DFT results

1. Ga1 P1, Cd–Cd defect pair (Cd_Ga–Cd_Ga), charge -1, spin 1/2, about C2v symmetry, nucleus: P with 4 Ga at 2.36 to 2.37 Å, 7.72 Å from the atom with the most spin, mean of 2 alike: HSE06 (remark: the isotropic part lacks core polarization) eigenvalue of A(³¹P) closest to zero 2.95 MHz, median-magnitude eigenvalue of A(³¹P) 3.45 MHz, ³¹P A-tensor principal component of greatest magnitude 36.5 MHz
2. beta-Si₃N₄, Hf–P defect pair (Hf_Si–P_Si), charge 0, spin 1/2, about C1 symmetry, nucleus: P with 4 N at 1.57 to 1.67 Å, part of the defect, 3.07 Å from the atom with the most spin: HSE06 (remark: this charge is never the stable one; the isotropic part lacks core polarization) eigenvalue of A(³¹P) closest to zero 268 MHz, median-magnitude eigenvalue of A(³¹P) 269 MHz, ³¹P A-tensor principal component of greatest magnitude 304 MHz